First-principles data

At the r2SCAN+rVV10 level, Mn(C$_4$H$_4$N$_2$)$_2$(SeCN)$_2$ (space group #12) shows a magnetization M of 0.00 μB/atom.

At the r2SCAN on a learned potential's paths level, Ba migration by the vacancy mechanism in BaGe4O9 (space group P321) (charge: 2, path: the easiest) shows an E$_{mig}$ of 1.12 eV.

According to DFT (r2SCAN), a self-trapped hole polaron in Cu$_2$HgGeSeS$_3$ (space group #8) (remark: no self-trapped carrier was found) has a trapping energy of 0.00 eV.

According to r2SCAN with HSE06 band edges, C on N's site in Ca2ZnN2 (space group I4/mmm) has an emission FWHM at 300 K for hole capture in charge state -1 of 0.36 eV.

At the DFT (r2SCAN) level, a tetragonal Co2Si2Tb(103) slab (space group I4/mmm, tetragonal) (terminated by Co over Si) shows a mean of the two principal surface stresses (tension positive) of -0.2 N/m.

At the DFT (r2SCAN) level, the (010) surface of Zr2Se (space group Pnnm) (ending in Se (out of ZrSe) over Zr, Zr (out of ZrSe), Se, Zr, Zr2Se, Zr, Zr, Zr2Se, Zr, Se, ZrSe, Zr, Zr, ZrSe and Se) shows a work function of 3.55 eV.

At the r2SCAN with HSE06 band edges level, Ga vacancy in BaGa(BO3)F2 (space group P63/m) (in the growth that favours it most) shows an E$_f$(q = -3, E$_F$ = E$_{VBM}$) of 13.99 eV.

At the r2SCAN+rVV10 level, CuIn$_2$AsTe$_2$(100) surface (space group #119) (terminated by CuIn$_2$AsTe$_2$ over CuIn$_2$AsTe$_2$, from the bulk band edges) shows a conduction band minimum below the vacuum level of 4.58 eV.